DFT results

Crystal	Symmetry	Theory	Remark	Highest Γ-point phonon frequency [cm-1]
Zr₂TiSe₄Te₂	C2/m, no. 12	r²SCAN+D3(BJ)	without LO-TO splitting	269
CuNi₂Co₃	P4/mmm, no. 123	r2SCAN	without LO-TO splitting	279
Tl₂H₂I₃Br	Fmm2, no. 42	PET-MAD-S 1.6 (machine-learned potential)	without LO-TO splitting	1296
TiAg₂	P4/nmm, no. 129	PBEsol	without LO-TO splitting	296